First-principles data

With HSE06, we obtain for interstitial C in rutile MgF2 (P42/mnm) a nearest-neighbor C-F distance (charge state +4) of 1.30 Å, a nearest-neighbor C-F distance (charge state +2) of 1.39 Å, a nearest-neighbor C-F distance (charge state 0) of 1.35 Å and a nearest-neighbor C-F distance (charge state -1) of 1.50 Å.
With r2SCAN, we obtain for C on the Al site in alpha-aluminum fluoride (No. 167) a nearest-neighbor C-F distance (charge state +1) of 1.31 Å, a C displacement from the ideal lattice site, charge state +1 of 0.61 Å, a nearest-neighbor C-F distance (charge state 0) of 1.36 Å, a C displacement from the ideal lattice site, charge state 0 of 0.52 Å, a nearest-neighbor C-F distance (charge state -1) of 1.42 Å and a C displacement from the ideal lattice site, charge state -1 of 1.76 Å.